Formula & Space group & Method & E_form [eV atom⁻¹] \\
\hline
CrFeRh2 & Pmmm & MACE-MPA-0 (machine-learned potential) & -0.1 \\